Simulation summary

We ran r2SCAN+U+rVV10 on BaCoCl4 (I41/amd) and found that its E_f is -1.9 eV/atom.